First-principles data

crystal, space group, case, method, density of states within about 0.4 eV of the Fermi level [states/eV per atom]
Ba3Al5, P63/mmc, "Ga substituting for Al (3-fold site), 1 in 20", WC, 0.497
tetragonal W3B2, P4/mbm, "Ga substituting for B, 1/12 substitution", r²SCAN+SOC, 0.431